* InSnSb (P3m1, trigonal), copper interstitial defect (Cu_i): r2SCAN+rVV10 Cu–host binding energy for a single guest atom -0.43 eV, effective volume of one added copper atom 5.7 Å3, change in total magnetic moment of the cell on adding one Cu atom 0.00 μ_B